Computed values

PBE0-D3(BJ)/SMD//B3LYP-D4 with no outer waters run on the aqueous conversion of [Zr(C6H4NO2)(OH)3(H2O)] (distorted octahedral, singlet, ligand bound by 1 carboxyl O and 1 ring N) to [Zr(C6H4NO2)(OH)3] (trigonal bipyramidal, singlet, ligand bound by 1 carboxyl O and 1 ring N), balanced by liquid water; ligand, in any protonation state: picolinate (remark: not checked against measurements) finished: standard Gibbs free energy change at 25 °C = 14.7 kJ mol⁻¹
PBEsol run on centrosymmetric orthorhombic (Pbcn) Hf0.5Zr0.5O2 with Al dopants on 6.25% and Ta dopants on 6.25% of the metal sites, 0% biaxial strain relative to the polar phase's (001) plane, lowest-energy orientation for this phase, one Hf14Zr14Al2Ta2O64 SQS cell (remark: not checked against measurements) finished: calculated band gap (counting any defect levels) = 3.95 eV
r2SCAN+rVV10 run on Mo(110), with half a layer of O in threefold hollows (2×1), F atom (bonded to C, and to Mo of the surface) of intact adsorbed CF2, coverage 0.89 per nm² finished: bonded F–C distance = 1.44 Å, length of the F-Mo bond to the substrate = 2.40 Å, height relative to the topmost heavy atom of the surface before adsorption = 1.0 Å
r2SCAN on HSE06 geometries run on m-O2Zr, lanthanum dopant on a zirconium site complexed with a scandium dopant on a zirconium site (LaZr–ScZr), charge -1, spin 1/2, about C1 symmetry, nucleus: Zr with 7 O at 2.02 to 2.37 Å, 2.09 Å from the atom with the most spin (remark: this charge is never the stable one; the isotropic part is numerically unsure by about 3 MHz; the isotropic part lacks core polarization; in a test radical the isotropic part was over 25% off the all-electron value) finished: ⁹¹Zr isotropic hyperfine coupling constant = 12.1 MHz
HSE06 run on tetragonal P42/nmc phase of Hf0.5Zr0.5O2 with Gd (6.25% of cation sites) and Ti (3.12% of cation sites), charge-balanced by vacancies on 1.56% of the O sublattice, zero pressure, one Zr15Hf14Gd2TiO63 SQS (remark: not checked against measurements) finished: shortest lattice parameter of the pseudocubic cell = 5.091 Å, b_pc (a_pc ≤ b_pc ≤ c_pc) = 5.092 Å, max(a_pc, b_pc, c_pc) = 5.173 Å
B3LYP-D4/C-PCM with 12 explicit outer waters run on aqueous [Ni(NH3)2(H2O)4]³⁺, octahedral, doublet finished: average Ni–NH3 bond length = 1.925 Å, average Ni–O distance to the coordinated water molecules = 2.038 Å, no. of H-bonds donated to outer H₂O = 13, H-bond count with outer waters (solute as acceptor) = 3
ωB97X-D3(BJ) run on transition state for conversion of Si(CH3)4 and HI into SiI(CH3)3 and CH4 by homogeneous vapor-phase protonolysis, via the spin-singlet route finished: breaking silicon–carbon bond distance = 2.20 Å, Mayer bond order (MBO) of the Si–C bond being broken = 0.52, breaking hydrogen–iodine bond distance = 2.25 Å, Mayer bond order (MBO) of the H–I bond being broken = 0.36, forming Si–I bond length = 3.36 Å, Mayer bond order (MBO) of the Si–I bond being formed = 0.17
PBE0-D3(BJ)//ωB97X-D3(BJ) run on pre-reaction complex of the gas-phase insertion AlH(CH3)2 + GeH2 → Al(GeH3)(CH3)2, singlet state (remark: not checked against measurements) finished: H(298 K) − ΣH(free reactants, 298 K) = -133.7 kJ mol⁻¹
PBEsol run on hydroxylated (101) face of α-cristobalite SiO2 with 4.9 OH nm⁻² present as single silanols, band of the Si-O stretch of OH bonded to Si (mixed with the bend of OH bonded to Si; motion of the slab's own bonds; 5 modes per cell) at the reacting site before the step O-SiMe3* + MoO2Cl2 → O-MoO2Cl* + SiMe3Cl (earlier: SiMe3(NMe2) binds at O-H and loses NMe2 as HNMe2), 1.6 nm² per periodic cell finished: bond length averaged over the stretching bonds = 1.640 Å
r2SCAN+rVV10//rev-vdW-DF2 run on the reaction CH2C(O)CHCC* + O* → CHC(O)CHCC* + OH* on Rh(100) (remark: not checked against measurements) finished: energy of reaction with all species adsorbed separately = 0.36 eV
r2SCAN run on bixbyite O3Y2, vanadium dopant on an yttrium site, lowest-energy configuration for each charge state (remark: the supercell may bias an open shell's anisotropy; not checked against measurements) finished: lowest principal elastic dipole moment at charge +1 and E_F = E_v (positive sign: defect expands the lattice) = -14.5 eV, intermediate principal component of the defect elastic dipole in charge state +1, Fermi energy at the valence-band maximum, positive for a defect that expands the host = -13.1 eV, highest principal component of the elastic dipole tensor, P_max (charge state +1, Fermi level at the valence band maximum, positive for expansion of the host) = -12.5 eV
harmonic transition-state theory on RPBE//rev-vdW-DF2 run on reaction Zr(C2H5)CpCl2* → Zr(C2H4)CpCl2* + H* on Al-terminated D023-ZrAl3(110) (remark: a bond is so stretched that an adsorbate may be little more than its pieces; the barrier may be too low, as DFT didn't follow the whole path; the barrier may be far too high, as the path may not begin at the reactant's lowest pose) finished: base-10 logarithm of the forward reaction rate constant in s⁻¹ at 200 °C = 3.9, base-10 logarithm of the forward reaction rate constant in s⁻¹ at 300 °C = 5.5, base-10 logarithm of the forward reaction rate constant in s⁻¹ at 400 °C = 6.6